compound & case & theory & remark & result \\
\hline
amorphous In-Ga-Zn-O (In:Ga:Zn = 1:3:6) & O atom (neighbours Zn at 1.95 Å (which has 4 O), Zn at 1.97 Å (4 O), In at 2.03 Å (6 O)), quenched structure 4, no defects, broadening of 1 eV, energy axis shifted so the ZnO peak matches experiment & LAK with a full core hole on r2SCAN geometries & not checked against measurements; a learned potential made the glass & X-ray absorption cross-section σ at O K-edge peak 1 of 4 0.88 Mb; O K-edge XAS intensity at the top of peak 2 of 4 (as a cross section) 0.70 Mb; O K-edge absorption cross section at the 3rd of 4 peaks 0.60 Mb; photoabsorption cross-section σ at O K-edge peak 4 of 4 0.45 Mb \\
gas-phase reaction La(iBu)3 → La(iBu)2 + iBu & - & a collision-limit estimate on r2SCAN-D4//PBE0-D3(BJ) & not checked against measurements & log10 of an upper bound on the high-pressure rate constant in s⁻¹ at 200 °C -7.4; log10 of an upper bound on the high-pressure rate constant in s⁻¹ at 300 °C -2.4; log10 of an upper bound on the high-pressure rate constant in s⁻¹ at 400 °C 1.1 \\